Simulation summary

Q: What does TASK give for V_P near the interface of an Al2O3 layer on the In-terminated InP(001) surface (2.0 Å into InP from interface 1 (cation-terminated top (001) face of InP, in contact with Al2O3)) (remark: one site in one model; one charge is only metastable; includes a wider rearrangement of the stack; the same calculation in HSE06 missed its lab check)?
A: The thermodynamic charge-state transition energy (+3/+1) from the valence band top of InP is -0.28 eV and the thermodynamic charge-state transition energy (+2/+1) from the valence band top of InP is -0.68 eV.